Calculated properties

formula	symmetry	functional	E_f [eV per atom]	measured
TaNbSb	P4/nmm	DFT (r2SCAN)	-0.17	-
C2NbTa	P4/nmm	DFT-PBEsol	-0.65	-
La5Th3Ge6	Amm2	DFT (r2SCAN)	-0.78	-
O5V2	P4/nmm	hybrid DFT (HSE06)	-2.35	O5V2 (Pmmn): formation enthalpy = -373 kcal/mol (298 K)